Computed values

We ran PET-OMat-S (machine-learned potential) on tetragonal ordered Fe3Sn0.5Ge0.5 (P4/mmm) and found that its lowest zone-center optical phonon frequency (negative if imaginary) is 114.4 cm-1. We ran HSE06 on cubic Ba2IrNiO6 (Fm-3m) ((001) plane strained biaxially by +2%) and found that its atomic volume is 13.3 Å³/atom.